Simulation summary

Within SevenNet-0 (machine-learned potential), a neutral Zr-on-Ti antisite (site 2 of 3) in ZrTi3O8 (Cm) (36-atom cell, from the pure elements) is found to have a ΔE$_{f}$ of -0.7 eV.

A neutral aluminum monovacancy (VAl) (6-fold site) in ordered In$_{0.5}$Ga$_{0.5}$AlO$_{3}$ (Cm) (30-atom host supercell, chemical potentials taken from the elemental phases) was studied in SevenNet-l3i5 (machine-learned potential), where its ΔE$_{f}$ equals 11.7 eV.

A neutral phosphorus interstitial (P$_{i}$) in ordered Ga$_{0.4}$Al$_{0.6}$P$_{0.6}$As$_{0.4}$ (Imm2) (30-atom host supercell, chemical potentials taken from the elemental phases) was studied in PBEsol (remark: doubtful: it includes the strain energy of another functional's geometry), where its ΔE$_{f}$ equals 2.7 eV.

A neutral silicon monovacancy (VSi) (site 1 of 3) in ordered Zr$_{0.25}$Ti$_{0.75}$Si$_{2}$ (C222) (24-atom host supercell, chemical potentials taken from the elemental phases) was studied in PET-OMat-S (machine-learned potential), where its ΔE$_{f}$ equals 2.2 eV.

Within optB88-vdW, a neutral selenium-on-tellurium antisite (SeTe) in ordered PbS$_{0.5}$Se$_{0.25}$Te$_{0.25}$ (R3m) (32-atom host supercell, chemical potentials taken from the elemental phases) (remark: doubtful: it includes the strain energy of another functional's geometry) is found to have a ΔE$_{f}$ of -0.5 eV.

A neutral nitrogen interstitial (N$_{i}$) in ordered Sn$_{1.5}$Ge$_{1.5}$N$_{4}$ (R$\bar{3}$m) (28-atom host supercell, chemical potentials taken from the elemental phases) was studied in MACE-MPA-0 (machine-learned potential), where its ΔE$_{f}$ equals 3.2 eV.

A neutral aluminum monovacancy (VAl) (3-fold site) in Al$_{2}$CS (R3m) (28-atom host supercell, chemical potentials taken from the elemental phases) was studied in MACE-MPA-0 (machine-learned potential), where its ΔE$_{f}$ equals 4.8 eV.

Within PET-OMAD-S (machine-learned potential), a neutral palladium-on-lutetium antisite (PdLu) in InPdLu (P31m) (27-atom host supercell, chemical potentials taken from the elemental phases) is found to have a ΔE$_{f}$ of 1.5 eV.